Calculated properties

Calculations on Gd[B(OH)4](SO4)·2H2O (P21/m, no. 11) with r2SCAN+rVV10 yield a hole eff. mass (3° from c) of 7.3 m_0 and a hole effective mass along the b axis of 16 m_0.

With r²SCAN, we obtain for ZnBe3Se4 (P-43m, no. 215) a Bader partial charge averaged over Zn sites of 0.80 e, a Bader partial charge averaged over Be sites of 1.64 e and a Bader partial charge averaged over Se sites of -1.43 e.

With HSE06, we obtain for CsSnIO6 (P312, no. 149) a calculated bandgap energy of 4.17 eV.

Calculations on InS (R-3m) with r2SCAN + spin-orbit coupling yield a spin splitting ΔEVB of 0.00 meV, a spin-splitting coefficient αVB of 0.00 eV Å, a magnitude of the conduction-band spin splitting of 0.00 meV and a SOC-induced spin-splitting parameter α (conduction band) of 0.00 eV Å.

With r2SCAN+rVV10, we obtain for ThSnI6 (P-31c) a shear modulus of 9.1 GPa, a Young's modulus of elasticity of 23.5 GPa, a Poisson's ratio σ of 0.29, a crystal density of 5.32 g/cc, a B of 18.9 GPa and a universal anisotropy factor AU of 0.35.

With r2SCAN+U shifted to the HSE06 gap, we obtain for CaLa2MoO6 (P21/c, no. 14) a calculated absorption onset energy minus bandgap of 0.19 eV, a direct absorption edge (α = 10 μm⁻¹) of 4.01 eV, a direct absorption coefficient at 589 nm of 1.0 per μm and a limiting efficiency of a 0.5-micrometre-thick solar cell based on the direct absorption spectrum of 8.1 %.

Calculations on CaYZn2Al2 (P-3m1) with r²SCAN yield a 4d-projected electron count per Y site in the occupied bands of 2.6, an occupied Y 4d band centre relative to EF of -2.28 eV, a 3d-projected electron count per Zn site in the occupied bands of 9.9, an occupied Zn 3d band centre relative to EF of -7.43 eV, a 3p-projected electron count per Al site in the occupied bands of 3.0 and an occupied Al 3p band centre relative to EF of -2.06 eV.

Calculations on RuPd3Al4 (P4/mmm, no. 123) with r²SCAN yield an Im ε_inter at ħω = 0.5 eV of 55, an Im ε_inter at ħω = 0.75 eV of 30, an Im ε_inter at ħω = 1 eV of 26, an Im ε_inter at ħω = 1.25 eV of 22, an Im ε_inter at ħω = 1.5 eV of 15 and an Im ε_inter at ħω = 2 eV of 9.3.

Calculations on YIrGa3 (Pm-3m) with r²SCAN yield a formation energy from the elements of -0.74 eV per atom.

Calculations on zinc-blende CrN with r²SCAN yield a magnetization of 1.17 T and a spin polarization P at the Fermi energy of -3 %.

Calculations on Zr2FeIr3 (R-3m, no. 166) with r²SCAN yield an intraband plasma frequency of 3.14 eV, a r.m.s. Fermi speed of 3.01 ×10⁵ m/s, a figure of merit ρ0λ of 16.1 ×10⁻¹⁶ Ω m², a smallest principal plasma frequency of 2.99 eV, a highest plasma frequency ωp in any direction of 3.43 eV and a ρ × λ (best axis) of 14.7 ×10⁻¹⁶ Ω m².

Calculations on AuIn (Pnma) with r²SCAN yield an intraband plasma frequency of 6.89 eV, a r.m.s. Fermi speed of 11.5 ×10⁵ m/s, a figure of merit ρ0λ of 12.5 ×10⁻¹⁶ Ω m², a smallest principal plasma frequency of 6.02 eV, a highest plasma frequency ωp in any direction of 7.53 eV and a ρ × λ (best axis) of 10.7 ×10⁻¹⁶ Ω m².

With r²SCAN, we obtain for K3Au5Pb (Imma, no. 74) an elastic constant C44 of 26.2 GPa, an elastic constant C55 of 20.0 GPa and an elastic constant C66 of 12.2 GPa.

Calculations on HfZrTiAg (P4mm, no. 99) with r²SCAN yield a ρλ product along the least favorable axis of 30.6 ×10⁻¹⁶ Ω m².

With r2SCAN+rVV10, we obtain for the 237Np Mössbauer spectrum of K2U2NpS6 (C2/m) a δIS (Np, rel. to NpAl2) of 19 mm/s.

Calculations on AgAuO2 (C2/m) with HSE06 yield a calculated bandgap energy of 1.13 eV.

With r²SCAN, we obtain for NaLu(SO4)2 (P21/m, no. 11) a mean atomic volume of 12.4 Å^3/atom.

Calculations on Sr6Pd3Ga (P21/m) with r²SCAN yield a formation energy from the elements of -0.43 eV per atom.

Calculations on NaH2PO4·2H2O (P212121, no. 19) with HSE06 yield a calculated bandgap energy of 7.24 eV.

With r²SCAN, we obtain for Sc2MgAu (P4/mmm, no. 123) a mean atomic volume of 20.9 Å^3/atom.

With r2SCAN+rVV10 shifted to the HSE06 gap, we obtain for RbCaBiBr6 (P312, no. 149) a direct absorption edge (α = 1 μm⁻¹) of 4.35 eV, a calculated absorption onset energy minus bandgap of 0.00 eV, a direct absorption edge (α = 10 μm⁻¹) of 4.51 eV, a direct absorption coefficient at 589 nm of 0.00 per μm and a limiting efficiency of a 0.5-micrometre-thick solar cell based on the direct absorption spectrum of 0.0 %.

Calculations on MgAl6O10 (Cm, no. 8) with r2SCAN + spin-orbit coupling yield a spin splitting ΔEVB of 0.00 meV and a magnitude of the conduction-band spin splitting of 0.00 meV.

Calculations on Na2LiUO4 (I4/mmm, no. 139) with r2SCAN+U yield a m*_DOS (electrons) of 8.8 m_0, an effective density of states in the conduction band at 300 K of 6.5e+20 per cm³, an energy separation to the next conduction band of the same spin of 0.00 eV, a valence-band density-of-states effective mass of 44 m_0, a Nv at 300 K of 7.2e+21 per cm³ and an E(VB) − E(VB−1) in the spin channel of the valence-band maximum of 1.07 eV.

Calculations on Mg2TaWO6 (R3, no. 146) with r2SCAN+U shifted to the HSE06 gap yield an ordinary refractive index at 589 nm of 2.44 and a nc(589 nm) of 2.48.

Calculations on Ti7TaN8 (Fm-3m) with r²SCAN yield a shear modulus of 198 GPa, a Young's modulus of elasticity of 488 GPa, a Poisson's ratio σ of 0.23, a crystal density of 6.76 g/cc, a B of 303 GPa and a universal anisotropy factor AU of 0.18.

Calculations on Hf3NiAl2C (Fd-3m, no. 227) with r²SCAN yield a mean atoms-in-molecules (AIM) basin volume for Hf of 14.5 Å3, a mean atoms-in-molecules (AIM) basin volume for Ni of 23.0 Å3, a mean atoms-in-molecules (AIM) basin volume for Al of 13.3 Å3 and a mean atoms-in-molecules (AIM) basin volume for C of 14.1 Å3.

With r2SCAN+rVV10, we obtain for C8H16Cl5NbO2 (P-1, no. 2) an effective hole mass at 25 degrees from the direction perpendicular to the a–c plane of 3.5 m_0, a hole mass mh at 8 degrees from [011] of 8.9 m_0 and a mh* (13° from a) of 30 m_0.

Calculations on Fr3PuF7 (Cm, no. 8) with r2SCAN+U yield a 6d-projected electron count per Pu site in the occupied bands of 1.2, a DOS-weighted average of E − E_VBM over occupied Pu 6d states of -3.36 eV, a 5f-projected electron count per Pu site in the occupied bands of 4.6, a DOS-weighted average of E − E_VBM over occupied Pu 5f states of -1.06 eV, a 2p-projected electron count per F site in the occupied bands of 5.6 and a DOS-weighted average of E − E_VBM over occupied F 2p states of -2.42 eV.

With r2SCAN+rVV10, we obtain for ScNpBr6 (C2/m, no. 12) an E_hull of 79 meV atom⁻¹, an atomisation energy per atom of 4.13 eV per atom, a crystal density of 4.88 g/cc and a formation energy per atom including spin-orbit coupling of -1.841 eV per atom.

With r2SCAN+U, we obtain for PbFe3(P2O7)2 (P21/c) an electron effective mass along a of 5.3 m_0.

Calculations on CuNbS2 (P63/mmc) with r²SCAN yield a distance between the nearest copper and sulfur atoms of 2.14 Å and a distance between the nearest niobium and sulfur atoms of 2.48 Å.

With r²SCAN, we obtain for Nb5Ru4Si4 (I4/m, no. 87) a ρλ product along the least favorable axis of 20.8 ×10⁻¹⁶ Ω m².